Tl(H2)(SH) [Pmc2_1, orthorhombic] / r2SCAN shifted to the HSE06 gap with spin–orbit coupling / calculated absorption onset relative to the band gap 0.46 eV / direct absorption edge (α = 10 μm⁻¹) 3.24 eV / linear absorption coefficient (direct transitions, 589 nm) 0.00 per μm / ideal solar cell efficiency for a 0.5 μm thick absorber with direct absorption only 7.0 %
Ca2Au4ZnAl3 [P-4m2] / r2SCAN meta-GGA / mean Bader atomic volume of calcium 14.4 Å³ / mean Bader atomic volume of gold 32.3 Å³ / mean Bader atomic volume of zinc 15.6 Å³ / mean Bader atomic volume of aluminum 9.3 Å³
LaYAl [P-6m2, hexagonal] / r2SCAN meta-GGA / magnetic moment per atom 0.00 μB per atom
FeRh5Zn4 [P4/mmm] / r2SCAN meta-GGA / interband imaginary permittivity ε″ at 0.5 eV 55 / interband imaginary permittivity ε″ at 0.75 eV 33 / interband imaginary permittivity ε″ at 1 eV 23 / interband imaginary permittivity ε″ at 1.25 eV 16 / interband imaginary permittivity ε″ at 1.5 eV 16 / interband imaginary permittivity ε″ at 2 eV 18
SrPdPtIn5 [Imm2, orthorhombic] / r2SCAN meta-GGA / K0 69 GPa
TlLaP2Se6 [P2_1/c, monoclinic] / r2SCAN+rVV10 shifted to the HSE06 gap / b-axis refractive index at 589 nm 2.92 / index of refraction at 8° to the a-axis for a wavelength of 589 nm 2.93 / refractive index at 589 nm nearly normal to the ab plane 3.09
Y2RuAg [P4/mmm], 99Ru Mössbauer spectrum / r2SCAN meta-GGA / Ru Mössbauer shift δ (w.r.t. Ru metal) -0.07 mm/s / ruthenium nuclear quadrupole coupling e²Qq 0.34 mm/s / Vzz(Ru) 4.36 ×10²¹ V/m² / η of the EFG at Ru 0.00
BaCaNi4Si2 [P-6m2, hexagonal] / r2SCAN meta-GGA / mean Bader atomic volume of barium 27.6 Å³ / mean Bader atomic volume of calcium 14.4 Å³ / mean Bader atomic volume of nickel 16.5 Å³ / mean Bader atomic volume of silicon 18.9 Å³
Sc2Hf2O7 [C2/m] / HSE06 hybrid DFT / calculated VBM–CBM gap 6.07 eV
C18H22Br4Hg2S2 [P-1, triclinic] / r2SCAN+rVV10 / K0 14 GPa
MoFe2Ni9 [P4/mmm] / r2SCAN meta-GGA / magnetisation μ0M 0.96 T / degree of spin polarisation at the Fermi energy -15 %
Pt8Zn2Si [C2/m, monoclinic] / r2SCAN meta-GGA / resistivity–mean free path product along the worst axis 18.3 ×10⁻¹⁶ Ω m²
Y12Co6Au [Im-3, cubic] / r2SCAN meta-GGA / local magnetic moment on Y 0.15 Bohr magnetons / local magnetic moment on Co -0.92 Bohr magnetons / local magnetic moment on Au 0.16 Bohr magnetons
BiTeI [P63mc] / HSE06 hybrid DFT / calculated smallest direct band-gap energy Eg,dir 1.74 eV / calculated band-gap energy (incl. SOC) 0.43 eV / calculated lowest direct bandgap including spin-orbit interaction 0.45 eV [lab value: BiTeI (P-3m1): band gap 0.38 eV; BiTeI (P3m1): optical gap 0.46 eV (E parallel to c, possibly direct transition)]
RaBe(PO4)F [Cc, monoclinic] / r2SCAN meta-GGA / minimum P–O interatomic distance 1.52 Å / minimum Be–F interatomic distance 1.56 Å / minimum Ra–O interatomic distance 2.84 Å
Co2(SeO3)F2 [Pnma, orthorhombic] / HSE06 hybrid DFT / maximum magnitude of the atomic-sphere moment μ(Co) 2.64 Bohr magnetons